compound  system  method  remark  lowest principal value of the elastic dipole (positive if it expands the crystal) (charge +2, Fermi level at the valence band top) [eV]  middle principal value of the elastic dipole (positive if it expands the crystal) (charge +2, Fermi level at the valence band top) [eV]  highest principal value of the elastic dipole (positive if it expands the crystal) (charge +2, Fermi level at the valence band top) [eV]
monoclinic HfO2  Co interstitial (Co_i), ground-state configuration along the migration path  PBEsol  a rival form or path lies close; the supercell may bias an open shell's anisotropy; not checked against measurements  0.6  6.2  10.7